With vdW-DF2, we obtain for atomic chlorine on Ru(0001) precovered with a monolayer of H at fcc hollow sites (coverage 0.99 per nm²) a shortest bond from adsorbate Cl to surface Ru of 2.65 Å.
With LC-ωPBE, we obtain for an N dangling bond (backed by two Si and one Ga) near the interface of Si3N4 on the polar faces of GaN (1.3 Å into the amorphous Si3N4 from interface 1, the Ga face, (0001), of GaN against Si3N4, total charge 0, reaction: N• + H2 → N-H + H) (remark: one path at one site in one model; the start was held apart, and is no minimum; the H2 is bound to the site; the released atom ends up bonded, not free; a doubtful saddle; no saddle lies above both ends; not checked against measurements) a forward barrier of 0.00 eV.